ωB97X-D3(BJ) gives gaseous PdMe2⁺ (doublet, cation of: dimethylpalladium) a Pd(center)–C(ligand) distance of 1.999 angstrom and a carbon–palladium–carbon angle of 91 deg.

r2SCAN predicts that the P_N defect in orthorhombic Ta3N5 (space group No. 63) (8f position, CN = 4 (Ta), average neighbour distance 2.12 Å) has a distance between P and its nearest neighbor N in the +6 charge state of 1.63 angstrom, a P displacement from the ideal lattice site, charge state +6 of 2.02 angstrom, a distance between P and its nearest neighbor N in the +4 charge state of 1.70 angstrom, a P displacement from the ideal lattice site, charge state +4 of 2.03 angstrom, a distance between P and its nearest neighbor Ta in the 0 charge state of 2.30 angstrom and a P displacement from the ideal lattice site, charge state 0 of 0.47 angstrom.